First-principles data

[MACE-MPA-0 (machine-learned potential)] LaCoBC in Cc: transverse speed of sound in a polycrystal = 2.959 km/s, elastic Debye temperature = 409.3 K
[PET-OMat-S (machine-learned potential)] ZnW2Cu12 in C2/m: transverse speed of sound in a polycrystal = 2.127 km/s, elastic Debye temperature = 304.8 K
[PET-MAD-S 1.6 (machine-learned potential)] Lu₄Se₃S in Pm3̄m: transverse speed of sound in a polycrystal = 2.001 km/s, elastic Debye temperature = 239.9 K
[PET-OMat-S (machine-learned potential)] YRhZn3Cd in R3m: transverse speed of sound in a polycrystal = 2.409 km/s, elastic Debye temperature = 308.2 K